Calculated properties

formula, symmetry, functional, result
Y2Mo3Sn4, "P2_1/c, #14", r2SCAN meta-GGA, "width of the photon-energy interval showing hyperbolic behaviour 0.00 eV; chroma C* 2; CIE L* 75; a* (redness/greenness) -1; yellowness (b*) 2; minimum principal-axis plasma energy ħω_p,min 1.35 eV"
Sn2Sb3Te2, "R-3m, #166", r2SCAN meta-GGA, "width of the photon-energy interval showing hyperbolic behaviour 0.00 eV; chroma C* 2; CIE L* 90; a* (redness/greenness) -1; yellowness (b*) -2; minimum principal-axis plasma energy ħω_p,min 5.72 eV"
Pb2SbTe, "P4/nmm, #129", r2SCAN meta-GGA, "width of the photon-energy interval showing hyperbolic behaviour 0.34 eV; chroma C* 7; CIE L* 85; a* (redness/greenness) -2; yellowness (b*) -7; minimum principal-axis plasma energy ħω_p,min 2.55 eV"
NaPt3B, "P6/mmm, #191", r2SCAN meta-GGA, "width of the photon-energy interval showing hyperbolic behaviour 0.00 eV; chroma C* 1; CIE L* 82; a* (redness/greenness) 1; yellowness (b*) 1; minimum principal-axis plasma energy ħω_p,min 5.21 eV"
Li2Pd2Sn, "R3m, #160", r2SCAN meta-GGA, "width of the photon-energy interval showing hyperbolic behaviour 0.00 eV; chroma C* 7; CIE L* 82; a* (redness/greenness) 0.00; yellowness (b*) 7; minimum principal-axis plasma energy ħω_p,min 5.38 eV"
Rb3Au7, Cmmm, r2SCAN meta-GGA, "width of the photon-energy interval showing hyperbolic behaviour 0.13 eV; chroma C* 10; CIE L* 67; a* (redness/greenness) 0.00; yellowness (b*) -10; minimum principal-axis plasma energy ħω_p,min 2.51 eV"
LuNi4P2, P42/mnm, r2SCAN meta-GGA, "width of the photon-energy interval showing hyperbolic behaviour 0.00 eV; chroma C* 8; CIE L* 75; a* (redness/greenness) 3; yellowness (b*) 8; minimum principal-axis plasma energy ħω_p,min 2.66 eV"
zinc-blende InSb, F-43m, r2SCAN meta-GGA, width of the photon-energy interval showing hyperbolic behaviour 0.00 eV; chroma C* 5; CIE L* 70; a* (redness/greenness) 2; yellowness (b*) 5; flat-surface solar absorptance 59 %
Lu5SbTe4, R-3m, r2SCAN meta-GGA, "width of the photon-energy interval showing hyperbolic behaviour 0.00 eV; chroma C* 7; CIE L* 58; a* (redness/greenness) 1; yellowness (b*) 7; minimum principal-axis plasma energy ħω_p,min 4.90 eV"
YGe2, "Cmmm, #65", r2SCAN meta-GGA, "width of the photon-energy interval showing hyperbolic behaviour 0.00 eV; chroma C* 5; CIE L* 80; a* (redness/greenness) 2; yellowness (b*) 5; minimum principal-axis plasma energy ħω_p,min 2.93 eV"
Lu2SnI2, "P-3m1, #164", r2SCAN+rVV10, width of the photon-energy interval showing hyperbolic behaviour 0.00 eV; chroma C* 11; CIE L* 53; a* (redness/greenness) 8; yellowness (b*) -8; flat-surface solar absorptance 68 %
PtCdSn, "P4/nmm, #129", r2SCAN meta-GGA, "width of the photon-energy interval showing hyperbolic behaviour 0.00 eV; chroma C* 22; CIE L* 88; a* (redness/greenness) -1; yellowness (b*) 22; minimum principal-axis plasma energy ħω_p,min 5.54 eV"
LuS3, Cmcm, r2SCAN+rVV10, "width of the photon-energy interval showing hyperbolic behaviour 2.68 eV; yellowness (b*) 8; minimum principal-axis plasma energy ħω_p,min 0.40 eV; plasmonic figure of merit −ε′/ε″ at 633 nm 3.61"
Li12Zn3Al3Sn2, "R3m, #160", r2SCAN meta-GGA, "width of the photon-energy interval showing hyperbolic behaviour 0.00 eV; chroma C* 15; CIE L* 64; a* (redness/greenness) 8; yellowness (b*) -13; minimum principal-axis plasma energy ħω_p,min 3.58 eV"
Na2CdSn, "P6_3/mmc, #194", r2SCAN+rVV10, width of the photon-energy interval showing hyperbolic behaviour 0.00 eV; chroma C* 6; CIE L* 78; a* (redness/greenness) -5; yellowness (b*) -5; flat-surface solar absorptance 52 %
Heusler ScNi2Sn, Fm-3m, r2SCAN meta-GGA, "width of the photon-energy interval showing hyperbolic behaviour 0.00 eV; chroma C* 15; CIE L* 72; a* (redness/greenness) 13; yellowness (b*) 7; minimum principal-axis plasma energy ħω_p,min 4.01 eV"
Au2InAl2, "I4/mmm, #139", r2SCAN meta-GGA, "width of the photon-energy interval showing hyperbolic behaviour 0.00 eV; chroma C* 2; CIE L* 90; a* (redness/greenness) 1; yellowness (b*) 2; minimum principal-axis plasma energy ħω_p,min 7.44 eV"
HfAu2, "I4/mmm, #139", r2SCAN meta-GGA, "width of the photon-energy interval showing hyperbolic behaviour 0.00 eV; chroma C* 6; CIE L* 74; a* (redness/greenness) -3; yellowness (b*) -5; minimum principal-axis plasma energy ħω_p,min 2.83 eV"
ZrBe5, "P6/mmm, #191", r2SCAN+rVV10, "width of the photon-energy interval showing hyperbolic behaviour 0.00 eV; chroma C* 1; CIE L* 75; a* (redness/greenness) 1; yellowness (b*) 1; minimum principal-axis plasma energy ħω_p,min 3.55 eV"
SrCaPb4Sn2, P4/mmm, r2SCAN meta-GGA, "width of the photon-energy interval showing hyperbolic behaviour 0.00 eV; chroma C* 2; CIE L* 93; a* (redness/greenness) 0.00; yellowness (b*) 2; minimum principal-axis plasma energy ħω_p,min 4.30 eV"
LuMgPd, "P-62m, #189", r2SCAN meta-GGA, "width of the photon-energy interval showing hyperbolic behaviour 0.00 eV; chroma C* 7; CIE L* 83; a* (redness/greenness) -2; yellowness (b*) 6; minimum principal-axis plasma energy ħω_p,min 3.02 eV"
HfSb, "Cmcm, #63", r2SCAN meta-GGA, "width of the photon-energy interval showing hyperbolic behaviour 0.00 eV; chroma C* 2; CIE L* 75; a* (redness/greenness) 1; yellowness (b*) 2; minimum principal-axis plasma energy ħω_p,min 2.20 eV"
NbSb2, C2/m, r2SCAN meta-GGA, width of the photon-energy interval showing hyperbolic behaviour 0.00 eV; chroma C* 3; CIE L* 76; a* (redness/greenness) 1; yellowness (b*) -3; flat-surface solar absorptance 51 %
BaPtP, P-6m2, r2SCAN meta-GGA, "width of the photon-energy interval showing hyperbolic behaviour 0.76 eV; chroma C* 21; CIE L* 80; a* (redness/greenness) -7; yellowness (b*) 20; minimum principal-axis plasma energy ħω_p,min 1.11 eV"
CaSb2, "P2_1/m, #11", r2SCAN+rVV10, "width of the photon-energy interval showing hyperbolic behaviour 0.00 eV; chroma C* 3; CIE L* 80; a* (redness/greenness) 1; yellowness (b*) 2; minimum principal-axis plasma energy ħω_p,min 1.32 eV"
Ag5HgSbO6, "P-31c, #163", r2SCAN+rVV10, width of the photon-energy interval showing hyperbolic behaviour 0.00 eV; chroma C* 1; CIE L* 56; a* (redness/greenness) -1; yellowness (b*) 0.00; flat-surface solar absorptance 76 %
LiPtSb, "F-43m, #216", r2SCAN meta-GGA, "width of the photon-energy interval showing hyperbolic behaviour 0.00 eV; chroma C* 30; CIE L* 89; a* (redness/greenness) -1; yellowness (b*) 30; minimum principal-axis plasma energy ħω_p,min 7.18 eV"
AgPt3O6, Cmmm, r2SCAN meta-GGA, "width of the photon-energy interval showing hyperbolic behaviour 0.34 eV; chroma C* 4; CIE L* 67; a* (redness/greenness) 0.00; yellowness (b*) 4; minimum principal-axis plasma energy ħω_p,min 1.72 eV"
BaNiN, "P4_2/mmc, #131", r2SCAN+rVV10, "width of the photon-energy interval showing hyperbolic behaviour 0.21 eV; chroma C* 6; CIE L* 58; a* (redness/greenness) 6; yellowness (b*) 0.00; minimum principal-axis plasma energy ħω_p,min 0.73 eV"
RaInSn4, P6/mmm, r2SCAN+rVV10, "width of the photon-energy interval showing hyperbolic behaviour 0.15 eV; chroma C* 1; CIE L* 86; a* (redness/greenness) 0.00; yellowness (b*) -1; minimum principal-axis plasma energy ħω_p,min 3.67 eV"
LiMgPt2Sb2, "R3m, #160", r2SCAN meta-GGA, "width of the photon-energy interval showing hyperbolic behaviour 0.00 eV; chroma C* 57; CIE L* 84; a* (redness/greenness) 1; yellowness (b*) 57; minimum principal-axis plasma energy ħω_p,min 6.46 eV"
LiPtSn, F-43m, r2SCAN meta-GGA, "width of the photon-energy interval showing hyperbolic behaviour 0.00 eV; chroma C* 15; CIE L* 90; a* (redness/greenness) -2; yellowness (b*) 15; minimum principal-axis plasma energy ħω_p,min 7.12 eV"